Within r²SCAN, BiGaPt2Zr2 (P-4m2) is found to have a shear modulus of 59 GPa and a Young's modulus E of 156 GPa.
RbKPt (P4/nmm) was studied in r2SCAN+rVV10, where its shear modulus equals 7.6 GPa and its Young's modulus E equals 20 GPa.
Within r²SCAN, beta2-ThNa2F6 is found to have a shear modulus of 29.1 GPa and a Young's modulus E of 74.7 GPa.
Nb4ErC5 (C2/m) was studied in r²SCAN, where its shear modulus equals 189 GPa and its Young's modulus E equals 459 GPa.
Within r²SCAN, CdTh(PO4)2 (Pc) is found to have a shear modulus of 45 GPa and a Young's modulus E of 120 GPa.
barium hydroxychloride (P6_3mc) was studied in r2SCAN+rVV10, where its shear modulus equals 11.9 GPa and its Young's modulus E equals 32 GPa.
Within r²SCAN, V2ScCsO7 (R3m) is found to have a shear modulus of 32 GPa and a Young's modulus E of 85.6 GPa.
Sm2Pb2O7 (Fd-3m) was studied in r²SCAN, where its shear modulus equals 77 GPa and its Young's modulus E equals 198 GPa.
Within r²SCAN, rock-salt lithium fluoride is found to have a shear modulus of 58 GPa and a Young's modulus E of 139 GPa. Experimentally, it has a shear modulus of 48.5 GPa and a Young's modulus of 110 GPa.
Na2NO3Cl (P2/c) was studied in r2SCAN+rVV10, where its shear modulus equals 14.6 GPa and its Young's modulus E equals 37.5 GPa.
Within r²SCAN, Sn2Ga2K (I4/mmm) is found to have a shear modulus of 15 GPa and a Young's modulus E of 40 GPa.
Sc4TbS5 (R-3m) was studied in r²SCAN, where its shear modulus equals 62 GPa and its Young's modulus E equals 156 GPa.